the reaction Ru(C6H6)(chd)* → Ru(cyclo[CCHCHCHCHCH])(chd)* + H* on Ru(0001) precovered with 10.1 H per nm² (1.59 nm² cell, chd: 1,3-cyclohexadiene) was studied in harmonic transition-state theory on optB88-vdW//rev-vdW-DF2 (remark: the same calculation in rev-vdW-DF2 missed its lab check on clean surfaces' barriers; the search may have missed a lower arrangement of the layer; any barrier to entering the layer is left out; may be too fast, as any rise to the separated fragments isn't counted), where its log10 of the reactive sticking probability at 300 °C, assuming no blocking by the layer equals 0.0.
Within r2SCAN+rVV10//rev-vdW-DF2, the reaction Ti(N(CH3)2)* → Ti(CH3NCH2)* + H* on Si-terminated C54-TiSi2(111) (remark: this method puts whole depositions too far uphill) is found to have a reaction energy for separately adsorbed reactants and products of 0.52 eV.